Calculated properties

Task: estimate the detailed balance with unit sticking on rev-vdW-DF2 result for SiI3CH3* on tetragonal MoSi2(110) (Mo/Si termination) (remark: this method missed its lab check on binding energies).
Answer: log10 of the rate constant for desorption in s⁻¹ at 200 °C -12.6, log10 of the rate constant for desorption in s⁻¹ at 300 °C -7.4 and log10 of the rate constant for desorption in s⁻¹ at 400 °C -3.7

Task: estimate the detailed balance with unit sticking on optB88-vdW//rev-vdW-DF2 result for adsorbed AlBr3 on the Al-terminated γ-TiAl(110) surface (remark: the same calculation in rev-vdW-DF2 missed its lab check on binding energies).
Answer: log10 of the rate constant for desorption in s⁻¹ at 200 °C -4.8, log10 of the rate constant for desorption in s⁻¹ at 300 °C -1.1 and log10 of the rate constant for desorption in s⁻¹ at 400 °C 1.4

Q: What does detailed balance with unit sticking on r2SCAN+rVV10//rev-vdW-DF2 give for NH3 adsorbed on Ni/Si-terminated NiSi(111) (remark: the same calculation in rev-vdW-DF2 missed its lab check on binding energies)?
A: The log10 of the rate constant for desorption in s⁻¹ at 200 °C is 1.9, the log10 of the rate constant for desorption in s⁻¹ at 300 °C is 4.2 and the log10 of the rate constant for desorption in s⁻¹ at 400 °C is 5.8.

Q: What does detailed balance with unit sticking on optB88-vdW//rev-vdW-DF2 give for CH3OH on the Sc/Si-terminated ScSi(010) surface (c < a < b setting) (remark: the same calculation in rev-vdW-DF2 missed its lab check on binding energies; the program warned about an electronic state)?
A: The log10 of the rate constant for desorption in s⁻¹ at 200 °C is 5.9, the log10 of the rate constant for desorption in s⁻¹ at 300 °C is 7.6 and the log10 of the rate constant for desorption in s⁻¹ at 400 °C is 8.7.